DFT results

Formula; Symmetry; Functional; Result
orthorhombic Al5InP6; C222; DFT (LDA); hole mass (harmonic mean over directions) 0.357 m_e
monoclinic ordered In0.5Ga0.5As; Cm; DFT (LDA); energy of formation -0.25 eV/atom